Within HSE06@PBE, a sheet of Hf4P2Se3SCl2 is found to have a calculated smallest direct gap of 0.700 eV.

germanium antimonide in Pm3̄m, cubic was studied in DFT (r2SCAN), where its calculated band gap equals 0.0 eV.

CoNiSi₄ in R3̄m, rhombohedral (ε_[0001] = +3%, uniaxial) was studied in DFT-PBE, where its volume equals 13 Å³/atom.

indium orthovanadate in Cmcm, orthorhombic was studied in LDA+U (remark: doubtful: it includes the strain energy of another functional's geometry), where its energy relative to the C2/m structure equals -21.80 meV/atom.

Within MACE-MPA-0 (machine-learned potential), K3LiO2 in Pn-3m is found to have an energy of formation of -1.1 eV/atom.

Within TPSS, AlMoCo₆ in P4/mmm, tetragonal is found to have a density of states within about 0.2 eV of the Fermi level of 1.151 states/eV per atom, a spin polarisation near the Fermi level of -48.44 % and a largest spin moment on one atom of 1.308 μB.

alpha-sodium azide (at p = 1.5 GPa) was studied in GLLB-SC, where its hole mass (harmonic mean over directions) equals 2.618 m_e.

Na3As-type trirubidium arsenide in P6₃/mmc, hexagonal (biaxially strained by -1% in the (0001) plane) was studied in DFT-PBE, where its lowest optical phonon at the zone centre (negative if imaginary) equals 35.83 cm⁻¹.